First-principles data

We ran harmonic transition-state theory on r2SCAN+rVV10//rev-vdW-DF2 on the reaction CHCCHCC* → CCCHCC* + H* on Al/Ru-terminated RuAl(110) (remark: the same calculation in rev-vdW-DF2 missed its lab check on barriers; the slab's lower magnetic state isn't used) and found that its log10(k1/s⁻¹), forward step, T = 200 °C is 4.7, its log10(k1/s⁻¹), forward step, T = 300 °C is 6.2, its log10(k1/s⁻¹), forward step, T = 400 °C is 7.3 and its log10 of the reverse rate coefficient in s⁻¹ per surface site at 300 °C, for unit coverages of the reacting species is 6.8.
When the bond scission of adsorbed N2H4 that gives NH2NH* and H* on iridium (100) is calculated with harmonic transition-state theory on r2SCAN+rVV10//rev-vdW-DF2 (remark: the same calculation in rev-vdW-DF2 missed its lab check on barriers), the log10(k1/s⁻¹), forward step, T = 200 °C is 7.5, the log10(k1/s⁻¹), forward step, T = 300 °C is 8.4, the log10(k1/s⁻¹), forward step, T = 400 °C is 9.2, the log10 of the reverse rate coefficient in s⁻¹ per surface site at 300 °C, for unit coverages of the reacting species is 3.3 and the log10 of the reactive sticking coefficient at 300 °C is 0.0.
When the Rh(100) surface reaction C2(ad) → 2 C(ad) is calculated with harmonic transition-state theory on rev-vdW-DF2 (remark: this method missed its lab check on barriers), the log10(k1/s⁻¹), forward step, T = 200 °C is 4.3, the log10(k1/s⁻¹), forward step, T = 300 °C is 5.7, the log10(k1/s⁻¹), forward step, T = 400 °C is 6.7 and the log10 of the reverse rate coefficient in s⁻¹ per surface site at 300 °C, for unit coverages of the reacting species is -10.6.
We ran harmonic transition-state theory on optB88-vdW//rev-vdW-DF2 on the reaction Ru(hfac)2(CO)2* → Ru(hfac)(CO)2* + hfac* on Ru(0001) precovered with 15.7 Zn per nm² (1.59 nm² cell, hfac: hexafluoroacetylacetonate) (remark: the same calculation in rev-vdW-DF2 missed its lab check on clean surfaces' barriers; DFT didn't follow the whole path; may be too fast, as any rise to the separated fragments isn't counted) and found that its log10(k1/s⁻¹), forward step, T = 200 °C is 3.7, its log10(k1/s⁻¹), forward step, T = 300 °C is 5.4, its log10(k1/s⁻¹), forward step, T = 400 °C is 6.7 and its log10 of the reactive sticking coefficient at 300 °C is -7.7.